Computed values

## low-cristobalite SiO2(101) carrying 4.9 surface-bound Cl per nm², reaction Mo(PhEt)2 → Mo(PhEt)* + PhEt (Mo(PhEt)2 = bis(ethylbenzene)molybdenum), supercell area of 1.63 nm²
HSE06-D3(BJ)//r2SCAN+rVV10 results
remark: not checked against measurements
reaction energy (from the separated reactants to the separated products): 2.14 eV

## NH-covered TiN(111) with one group on every site that the next nitrogen layer would occupy, MoOCl4 adsorbed, supercell area of 0.93 nm²
transition-state theory on r2SCAN+rVV10 results
remark: not checked against measurements; crowded by its periodic images; the adsorbed molecule is an ion
Arrhenius activation energy of molecular desorption (250 °C): 2.78 eV
log10 of the prefactor of molecular desorption in s⁻¹ (250 °C): 16.7
log10 of the rate constant of molecular desorption in s⁻¹ (150 °C): -16.4
log10 of the rate constant of molecular desorption in s⁻¹ (250 °C): -10.0
log10 of the rate constant of molecular desorption in s⁻¹ (350 °C): -5.7
log10 of the rate constant of molecular desorption in s⁻¹ (450 °C): -2.7

## clean Ru(0001), reaction [C6H6N]* + HfCp2Me2 → Me* + [C6H6N]Hf(C5H5)2Me* (HfCp2Me2 = bis(cyclopentadienyl)dimethylhafnium) at a full inhibitor layer of aniline (bound by aniline → C6H6N* + ½ H2; 1.9 per nm²), supercell area of 1.57 nm²
rev-vdW-DF2//r2SCAN+rVV10 results
remark: not checked against measurements; from a constrained structure, not a true saddle
transition-state energy (relative to the separated reactants): -0.44 eV
activation barrier (from the adsorbed state): 0.28 eV

## hydroxylated monoclinic HfO2(-111), with 2.3 terminal OH and 2.3 bridging OH per nm², reaction O-[C3H9Si]* + MoO2Cl2 → O-MoO2Cl* + [C3H9Si]Cl at a full inhibitor layer of (dimethylamino)trimethylsilane (bound by SiMe3(NMe2) + H* → SiC3H9* + C2H7N; 3.1 per nm²), 1.31 nm² cell, gas at 10 Pa
transition-state theory on HSE06-D3(BJ)//r2SCAN+rVV10 results
remark: not checked against measurements; an unconfirmed saddle; with estimated vibrations
Arrhenius activation energy of the reaction from the adsorbed state (400 °C): 0.84 eV
log10 of the rate constant of the reaction from the adsorbed state in s⁻¹ (400 °C): 4.5
log10 of the reverse rate constant in s⁻¹ (400 °C): 0.8
log10 of the reaction probability per collision (400 °C): -9.1

## bare W(110), H2 adsorbed on a full inhibitor layer of 1-hexyne (bound by BuCCH → C6H9* + ½ H2; 5.4 per nm²), 1.48 nm² cell
r2SCAN+rVV10 results
shortest distance from the molecule's H to the surface's H: 2.18 Å
net Bader charge of the adsorbed molecule: -0.02 e

## bare Cu(111), reaction Si2Cl6 → Si(SiCl3)Cl2* + Cl* at a full inhibitor layer of aniline (bound by aniline → C6H6N* + ½ H2; 5.4 per nm²), less one molecule per cell,, 1.48 nm² cell
rev-vdW-DF2//r2SCAN+rVV10 results
remark: not checked against measurements
transition-state energy (relative to the separated reactants): 1.56 eV
activation barrier (from the adsorbed state): 1.87 eV
shift of the transition-state energy by the inhibitor (inhibited less uninhibited surface, each at its best site): 1.30 eV
reaction energy (from the separated reactants to the adsorbed products): -0.35 eV